{"formula": "BaCaF2Cl2", "sg": "R-3m, #166", "xc": "DFT (LDA)", "mean electron mass [electron masses]": 0.90}
{"formula": "BTiN2Cl", "sg": "I-4m2", "xc": "DFT-r2SCAN", "remark": "doubtful", "mean electron mass [electron masses]": 1.72}
{"formula": "2H-WTe2", "sg": "P63/mmc", "xc": "r2SCAN+rVV10", "mean electron mass [electron masses]": 0.47}
{"formula": "SnGeO4", "sg": "Pmn21, #31", "xc": "PBE+U", "mean electron mass [electron masses]": 0.15}
{"formula": "GeC2O6", "sg": "C2, #5", "xc": "DFT-PBE", "mean electron mass [electron masses]": 0.79}
{"formula": "Ga2Al2SiO8", "sg": "Cm", "xc": "DFT-PBEsol", "mean electron mass [electron masses]": 0.36}
{"formula": "Ga4Al3As6P", "sg": "I-4m2", "xc": "PBE+D3", "mean electron mass [electron masses]": 0.07}
{"formula": "Ga4P3As", "sg": "Amm2", "xc": "DFT-r2SCAN", "remark": "doubtful: the result may have an error that comes from the set-up or the analysis", "mean electron mass [electron masses]": 0.24}
{"formula": "Pb3ZrTi2O9", "sg": "Cmm2", "case": "+4.5% shear strain between [010] and [100]", "xc": "r2SCAN+rVV10", "remark": "doubtful", "mean electron mass [electron masses]": 1.22}
{"formula": "MgZnSe2", "sg": "R3m", "xc": "DFT-PBEsol", "mean electron mass [electron masses]": 0.13}
{"formula": "B1 RbF", "case": "under biaxial strain of -1% in the (110) plane", "xc": "DFT-PBE", "mean electron mass [electron masses]": 0.48}
{"formula": "Sr3AsCl3", "sg": "Pm-3m, #221", "xc": "DFT-PBEsol", "mean electron mass [electron masses]": 0.41}